DFT results

With PBEsol + harmonic transition-state theory on rescaled r2SCAN geometries and vibrations, we obtain for Br_i diffusion in cubic molybdenum (#229) (in 1 bar HBr + 1 bar H2, dilute limit assumed, compound phases excluded) (remark: not checked against measurements; the small cell strains the interstitial, raising its energy; the small cell strains the saddle, raising its energy; rough, as the barrier is comparable to kT) a log10 P (permeability in atoms/m/s, T = 100 °C) of -100.5, a log10 P (permeability in atoms/m/s, T = 400 °C) of -48.4 and a log10 P (permeability in atoms/m/s, T = 800 °C) of -24.2.
Calculations on N_i diffusion in cubic vanadium (#229) (P_N2 = 1 bar, hypothetical dilute solution with compound formation suppressed) with r2SCAN+rVV10 + harmonic transition-state theory on rescaled r2SCAN geometries and vibrations (remark: the same calculation in r2SCAN missed its lab check on diffusivities; run without spin, though r2SCAN would give the crystal moments; beyond the dilute limit, so only a formal value) yield a log10 P (permeability in atoms/m/s, T = 100 °C) of 43.8, a log10 P (permeability in atoms/m/s, T = 400 °C) of 32.3 and a log10 P (permeability in atoms/m/s, T = 800 °C) of 27.1.
With r2SCAN+rVV10 + harmonic transition-state theory on rescaled r2SCAN geometries and vibrations, we obtain for O_i diffusion in cubic trinickel aluminide (#221) (P_O2 = 1 bar, hypothetical dilute solution with compound formation suppressed) (remark: not checked against measurements; run without spin, though r2SCAN would give the crystal moments) a log10 P (permeability in atoms/m/s, T = 800 °C) of 15.8.
Calculations on O migration by the interstitial mechanism in TiAl3 (I4/mmm) (in the fastest direction, nearly isotropic, under 1 bar each of H2O and H2, as if the solution stayed dilute and no compound formed) with r2SCAN + harmonic transition-state theory (remark: not checked against measurements) yield a log10 P (permeability in atoms/m/s, T = 100 °C) of 15.5.
With PBEsol + harmonic transition-state theory on rescaled r2SCAN geometries and vibrations, we obtain for Cl_i diffusion in cubic nickel monoaluminide (#221) (in 1 bar HCl + 1 bar H2, dilute limit assumed, compound phases excluded) (remark: not checked against measurements; the small cell strains the interstitial, raising its energy; the small cell strains the saddle, raising its energy) a log10 P (permeability in atoms/m/s, T = 100 °C) of -68.8, a log10 P (permeability in atoms/m/s, T = 400 °C) of -30.4 and a log10 P (permeability in atoms/m/s, T = 800 °C) of -12.5.
With PBEsol + harmonic transition-state theory on rescaled r2SCAN geometries and vibrations, we obtain for N_i diffusion in cubic tungsten (#229) (P_N2 = 1 bar, hypothetical dilute solution with compound formation suppressed) (remark: the same calculation in r2SCAN missed its lab check on diffusivities) a log10 P (permeability in atoms/m/s, T = 100 °C) of -8.1, a log10 P (permeability in atoms/m/s, T = 400 °C) of 3.5 and a log10 P (permeability in atoms/m/s, T = 800 °C) of 8.9.
With r2SCAN + harmonic transition-state theory, we obtain for B migration by the interstitial mechanism in Al (Fm-3m) (under 1 bar each of B2H6 and H2, as if the solution stayed dilute and no compound formed) (remark: this method missed its lab check on diffusivities; beyond the dilute limit, so only a formal value) a log10 P (permeability in atoms/m/s, T = 800 °C) of 16.8.
With RPBE + harmonic transition-state theory on rescaled r2SCAN geometries and vibrations, we obtain for Cl_i diffusion in hexagonal tantalum mononitride (#189) (at rest Cl takes a site of N and pushes that atom out, in the fastest direction, nearly isotropic, under 1 bar each of HCl and H2, as if the solution stayed dilute and no compound formed) (remark: not checked against measurements; the small cell strains the interstitial, raising its energy; the small cell strains the saddle, raising its energy; one saddle of the network is mostly a move of host atoms, with an assumed prefactor; a lower path may have been missed) a log10 P (permeability in atoms/m/s, T = 100 °C) of -137.1, a log10 P (permeability in atoms/m/s, T = 400 °C) of -68.2 and a log10 P (permeability in atoms/m/s, T = 800 °C) of -36.2.
With RPBE + harmonic transition-state theory on rescaled r2SCAN geometries and vibrations, we obtain for F_i diffusion in cubic copper (#225) (P_F2 = 1 bar, hypothetical dilute solution with compound formation suppressed) (remark: not checked against measurements) a log10 P (permeability in atoms/m/s, T = 100 °C) of 10.0, a log10 P (permeability in atoms/m/s, T = 400 °C) of 13.7 and a log10 P (permeability in atoms/m/s, T = 800 °C) of 15.5.
With RPBE + harmonic transition-state theory on rescaled r2SCAN geometries and vibrations, we obtain for F_i diffusion in orthorhombic nickel monosilicide (#62) (kick-out path with F replacing lattice Si, fastest axis [010], F2 pressure of 1 bar, dilute limit, compound formation neglected) (remark: not checked against measurements) a log10 P (permeability in atoms/m/s, T = 100 °C) of -2.1, a log10 P (permeability in atoms/m/s, T = 400 °C) of 6.9 and a log10 P (permeability in atoms/m/s, T = 800 °C) of 11.2.
With r2SCAN+rVV10 + harmonic transition-state theory on rescaled r2SCAN geometries and vibrations, we obtain for He migration by the interstitial mechanism in Rh (Fm-3m) (under 1 bar of He, as if the solution stayed dilute and no compound formed) (remark: not checked against measurements; rough, as the barrier is comparable to kT) a log10 P (permeability in atoms/m/s, T = 100 °C) of -56.3, a log10 P (permeability in atoms/m/s, T = 400 °C) of -24.0 and a log10 P (permeability in atoms/m/s, T = 800 °C) of -9.0.
With r2SCAN + harmonic transition-state theory, we obtain for H_i diffusion in cubic scandium trialuminide (#221) (H2 pressure of 1 bar, dilute-solution approximation, neglecting tunneling and compound formation) (remark: not checked against measurements) a log10 P (permeability in atoms/m/s, T = 100 °C) of 7.5, a log10 P (permeability in atoms/m/s, T = 400 °C) of 12.7 and a log10 P (permeability in atoms/m/s, T = 800 °C) of 15.2.
With r2SCAN + harmonic transition-state theory on rescaled RPBE geometries and vibrations, we obtain for B_i diffusion in cubic cobalt (#225) (FM, p(B2H6) = p(H2) = 1 bar, dilute limit assumed, compound formation neglected) (remark: the same calculation in RPBE missed its lab check on diffusivities; this functional tends to overestimate metals' moments; beyond the dilute limit, so only a formal value) a log10 P (permeability in atoms/m/s, T = 800 °C) of 16.5.
Calculations on Br_i diffusion in tetragonal copper dialuminide (#140) (parallel to [001], where diffusion is fastest, HBr and H2 partial pressures of 1 bar each, dilute-solution approximation, ignoring compound formation) with PBEsol + harmonic transition-state theory on rescaled r2SCAN geometries and vibrations (remark: not checked against measurements; the small cell strains the interstitial, raising its energy; the small cell strains the saddle, raising its energy; the whole cell distorts at a saddle, so it may depend much on the cell's size; one saddle of the network is mostly a move of host atoms, with an assumed prefactor; one hop wasn't confirmed by a DFT saddle, so a barrier may be higher) yield a log10 P (permeability in atoms/m/s, T = 100 °C) of -34.6, a log10 P (permeability in atoms/m/s, T = 400 °C) of -11.4 and a log10 P (permeability in atoms/m/s, T = 800 °C) of -0.6.
Calculations on H_i diffusion in hexagonal rhenium (#194) (fastest diffusion direction [001], 1 bar H2, dilute limit assumed, tunneling and compound formation neglected) with r2SCAN+rVV10 + harmonic transition-state theory on rescaled r2SCAN geometries and vibrations (remark: the same calculation in r2SCAN missed its lab check on activation energies) yield a log10 P (permeability in atoms/m/s, T = 100 °C) of 10.7, a log10 P (permeability in atoms/m/s, T = 400 °C) of 14.5 and a log10 P (permeability in atoms/m/s, T = 800 °C) of 16.2.
Calculations on N_i diffusion in cubic Ir-Al compound IrAl (#221) (in 1 bar NH3 + 1 bar H2, dilute limit assumed, compound phases excluded) with PBEsol + harmonic transition-state theory on rescaled r2SCAN geometries and vibrations (remark: not checked against measurements; the real crystal is probably full of vacancies, unlike this ideal one) yield a log10 P (permeability in atoms/m/s, T = 100 °C) of -35.8, a log10 P (permeability in atoms/m/s, T = 400 °C) of -9.1 and a log10 P (permeability in atoms/m/s, T = 800 °C) of 3.5.